First-principles data

Compound & Method & Remark & Grain boundary energy [J/m²] \\
\hline
(33$\bar{6}$5) twin boundary in TaN with the WC structure & DFT (PBEsol) & not checked against measurements; a lower structure may exist & 3.491 \\